Calculated properties

Li2SrAg2P2 [R-3m], (10-11) surface, 3.7 Å film
functional: DFT (r2SCAN)
ionization energy: 3.10 eV

Cu1 Ge1 O3, neutral missing O atom (site 2 of 3) in a sheet, supercell of 30 atoms
functional: hybrid DFT (HSE06)
remark: not the ground state; doubtful
electron affinity: 5.25 eV

In1 Sb1 Se3, substitutional Ti impurity at the In site in a sheet, 1 out of 4
functional: hybrid DFT (HSE06)
remark: doubtful
ionization energy: 5.71 eV

ordered Sn$_{0.0625}$Ge$_{0.5625}$Si$_{0.375}$ [#160], neutral missing Ge atom (site 2 of 9), supercell size: 48 atoms, reference: pure elements
functional: vdW-DF2
remark: doubtful: it includes the strain energy of another functional's geometry
ΔE$_f$: 1.35 eV